Computed values

| Compound | Symmetry | Theory | net magnetization [Bohr magnetons per atom] |
|---|---|---|---|
| ReFe₄ | I4/mmm, No. 139 | DFT (r2SCAN) | 1.96 |